Within HSE12+SOC, the Mg-La-Zn-In compound MgLaZn2In (space group I-4m2) is found to have a density of states N(E) averaged over approximately E_F ± 0.2 eV of 0.420 states/eV per atom.
A neutral O interstitial (O_i) in MnVP2O8F2 (space group P-1) (28-atom supercell) was studied in LDA+U, where its net spin magnetisation per cell equals 8 Bohr magnetons and its largest atomic spin magnetic moment equals 3.723 Bohr magnetons.
a (100)-oriented CoPS surface (space group Pca2_1) (10.7 Å thin film) was studied in HSE12s (remark: doubtful: it includes the strain energy of another functional's geometry), where its surface energy per unit area equals 1.42 J m-2.
Within MACE-MPA-0 (machine-learned potential), Si27PC4 (space group P1) (pair arrangement: intermediate) is found to have a pairwise interaction energy ΔE_int (positive = repulsive) of 0.174 eV.